MoWGe2Si2 in P4mm, neutral tungsten vacancy, 24-atom supercell; optB88-vdW; average DOS within approximately ±0.4 eV of the Fermi level: 0.245 states/eV per atom
Cu2TlTe2 in I4/mmm, Cd substituting for Cu, 1 in 10; DFT (PBEsol); average DOS within approximately ±0.4 eV of the Fermi level: 0.344 states/eV per atom
MoTi3CN3 in Amm2, tungsten dopant on a molybdenum site, 1-in-4 replacement; DFT (PBEsol); average DOS within approximately ±0.4 eV of the Fermi level: 0.358 states/eV per atom
Al2NiPt in Pmn21, gallium dopant on a nickel site, x_Ga = 25%; DFT-LDA; average DOS within approximately ±0.4 eV of the Fermi level: 0.332 states/eV per atom
CdCuBe4 in F-43m; WC (remark: doubtful); average DOS within approximately ±0.4 eV of the Fermi level: 0.146 states/eV per atom
V2In2O3S3 in C2, chlorine dopant on a sulfur site (4-fold site), x_Cl = 16.7%; DFT-LDA; average DOS within approximately ±0.4 eV of the Fermi level: 0.479 states/eV per atom; spin polarization near the Fermi level: 64.06 %; total magnetic moment per cell: 7.953 Bohr magnetons; maximum site-projected spin moment: 1.913 Bohr magnetons
TiPtPd2Si4 in Pm; MS2; average DOS within approximately ±0.4 eV of the Fermi level: 0.341 states/eV per atom
Fe2P-type Pt2Ge in P-62m; DFT (PBEsol); average DOS within approximately ±0.4 eV of the Fermi level: 0.212 states/eV per atom
Co2NiRhAg4Cu8 in P4mm; DFT (PBEsol); average DOS within approximately ±0.4 eV of the Fermi level: 0.831 states/eV per atom; spin polarization near the Fermi level: -47.35 %; maximum site-projected spin moment: 1.530 Bohr magnetons; CoNiAg2Cu4–CoRhAg2Cu4 mixing energy (P4/nmm endmembers as reference): 3.052 meV/atom
Al4CuPt3 in R3, tin dopant on an aluminum site (next to 1 Cu and 6 Pt), x_Sn = 25%; DFT-LDA; average DOS within approximately ±0.4 eV of the Fermi level: 0.296 states/eV per atom
CoPdNi in P-3m1, Zn substituting for Co, 12.5% Zn; DFT-LDA; average DOS within approximately ±0.4 eV of the Fermi level: 1.314 states/eV per atom; spin polarization near the Fermi level: -63.23 %; total magnetic moment per cell: 18.95 Bohr magnetons; maximum site-projected spin moment: 1.724 Bohr magnetons
C16 CuAl2; DFT-LDA; average DOS within approximately ±0.4 eV of the Fermi level: 0.344 states/eV per atom